First-principles data

Formula	Symmetry	Case	Functional	Calculated smallest direct gap [eV]
MgGeF6	Fm-3m	on the lattice of MgTiF6	evGW@r2SCAN	12.14
orthorhombic Ga2Al2PAs3	Fmm2	(001) biaxial strain, ε = -0.75%	PBEsol	1.273
MgGa2PbN4	I-42m	on the lattice of MgGa2SnN4	r2SCANh	1.696
hexagonal Te2Se	P63mc	-	HSE06+D3(BJ)	0.729
hexagonal KAlSi	P-6m2	-	HSE06	1.110
orthorhombic AgInSTe	I212121	-	evGW@r2SCAN	1.060
Al8P4As3Sb	P3m1	-	HSE06	1.193
monoclinic WMo2S4Te2	Cm	uniaxially strained by +2% along [010], zero transverse strain	HSE06+D3(BJ)	1.680
trigonal ZnHgSe2	P3m1	-	HSE06	0.615
trigonal KIrSe2	P-3m1	-	LDA	1.071
CsHgBiBr3Cl3	P1	on the lattice of RbHgBiBr3Cl3	r2SCAN+D4	3.132
ZnGe2O5	C2/c	-	HSE06	4.039
trigonal MgBe2N2	P-3m1	-	PBE0-1/3	8.048
orthorhombic ScGaAlN3	Imm2	-1.5% uniaxial deformation along [010]	SCAN+rVV10	2.484
trigonal SrMg2N2	P-3m1	(0001) biaxial strain, ε = -1%	HSE06	2.916
tetragonal magnesium boron nitride (Mg3BN3)	P4/mmm	+2.4% uniaxial deformation along [001]	DD-r2SCANH	2.408